Calculated properties

When H interstitial in amorphous In-Ga-Zn-O (In:Ga:Zn = 2:1:3) (162-atom sample no. 1) is calculated with HISS (remark: a learned potential made the glass; the activation energy is too high, to judge by measurements), the long-range migration barrier from the deepest site (charge +1) is 1.42 eV.

When H_i defect in amorphous Ga-Zn oxide, cation ratio Ga:Zn = 1:1 (162-atom sample no. 5) is calculated with hybrid DFT (HSE06) (remark: a learned potential made the glass; the activation energy is too high, to judge by measurements), the long-range migration barrier from the deepest site (charge +1) is 1.02 eV.

When H_i defect in amorphous In-Ga oxide, cation ratio In:Ga = 2:1 (180-atom sample no. 3) is calculated with DFT (r2SCAN) (remark: a learned potential made the glass; the activation energy is too high, to judge by measurements), the long-range migration barrier from the deepest site (charge +1) is 1.33 eV.

When H interstitial in low-density amorphous InGaZnO$_4$ (4.75 g/cm³) (168-atom sample no. 4) is calculated with DD-PBE0 (remark: a learned potential made the glass; the activation energy is too high, to judge by measurements), the long-range migration barrier from the deepest site (charge +1) is 1.28 eV.

When interstitial H in amorphous In-W-Zn oxide (In:W:Zn = 3:1:2) (155-atom sample no. 5) is calculated with DFT (r2SCAN) (remark: a learned potential made the glass; the activation energy is too high, to judge by measurements on In-Ga-Zn oxides), the long-range migration barrier from the deepest site (charge +1) is 1.24 eV.

When interstitial H in amorphous In-Ga-Mg oxide (In:Ga:Mg = 1:1:1) (154-atom sample no. 5) is calculated with DFT (r2SCAN) (remark: a learned potential made the glass; the activation energy is too high, to judge by measurements on In-Ga-Zn oxides), the long-range migration barrier from the deepest site (charge +1) is 1.89 eV.

When interstitial H in amorphous In-Ga-Sn oxide (In:Ga:Sn = 4:1:1) (155-atom sample no. 2) is calculated with HSE06 (relaxed in HSE06) (remark: a learned potential made the glass; the activation energy is too high, to judge by measurements on In-Ga-Zn oxides), the long-range migration barrier from the deepest site (charge +1) is 1.27 eV.